compound; space group; method; result
Li4Pa3NpTe8; R-3m, #166; r2SCAN+rVV10; "⟨V_Bader⟩(Li) 4.2 Å3; ⟨V_Bader⟩(Pa) 24.4 Å3; ⟨V_Bader⟩(Np) 23.3 Å3; ⟨V_Bader⟩(Te) 43.4 Å3"
ZnIn2SnCl6; P1, #1; r2SCAN+rVV10; E_form -1.16 eV/atom
PrMn2Si2; I4/mmm, #139; r2SCAN meta-GGA; "Si–Si nearest-neighbor distance 2.47 Å; minimum Mn–Si interatomic distance 2.49 Å; minimum Pr–Si interatomic distance 3.18 Å"
Y2CoCrO6; P21/c; HSE06 hybrid DFT; computed E_gap 3.26 eV
LaMg2Pd9; P4/mmm, #123; r2SCAN meta-GGA; average interband ε₂ between 800 and 2500 nm 28
C17H9Cl2NO3Pb; P-1, #2; r2SCAN+rVV10; "electron effective mass in a direction tilted 2 degrees from the c axis 2.7 m_0; electron effective mass me* at 10° from a 6.9 m_0"
K2CaMgAs2; P-4m2, #115; r2SCAN+rVV10 shifted to the HSE06 gap; "refractive index n (λ → ∞) 2.47; electronic part of the relative permittivity (εel) 6.08; 589 nm refractive index 2.86; long-wavelength refractive-index anisotropy 0.045; birefringence at 589 nm 0.134; lowest photon energy with direct absorption coefficient α_dir ≥ 1 μm⁻¹ 2.08 eV"
KPt(PO4)2; P-3, #147; r2SCAN meta-GGA; "Pt 5d contribution to N(EF) in states per eV per Pt atom 0.66; P 3p contribution to N(EF) in states per eV per P atom 0.005; O 2p contribution to N(EF) in states per eV per O atom 0.28"